Calculated properties

crystal; space group; theory; remark; maximum zone-center phonon frequency (no LO-TO splitting) [cm^-1]
orthorhombic Ag₂CaSe₄Si; I222; DFT (PBEsol); without LO-TO splitting; 402
trigonal C₄HfSiTi₂; P3m1; DFT (PBEsol); without LO-TO splitting; 804
tetragonal AlNTi; I4̄m2; PET-MAD-S 1.6 (machine-learned potential); without LO-TO splitting; 675
rhombohedral C₂SiTi; R3m; PET-MAD-S 1.6+D3(BJ) (machine-learned potential); without LO-TO splitting; 882
rhombohedral BaIrNiZn; R3m; DFT (PBEsol); without LO-TO splitting; 243
MgAgCl3; R-3; PET-MAD-S 1.6 (machine-learned potential); without LO-TO splitting; 283
trigonal BiSiTe₃; P3̄1m; rVV10; without LO-TO splitting; 464
rhombohedral MgNi₄P₂; R3̄m; DFT (PBEsol); without LO-TO splitting; 395
monoclinic AuCsSe₂Te; C2/c; DFT (PBEsol); without LO-TO splitting; 228
tetragonal Ga₁₀La₂Pd; I4/mmm; DFT (PBEsol); without LO-TO splitting; 253
Ca4Ag2Ga; R-3m; MACE-MPA-0 (machine-learned potential); without LO-TO splitting; 170
HfZr2N; Cmc21; MACE-MPA-0 (machine-learned potential); without LO-TO splitting; 475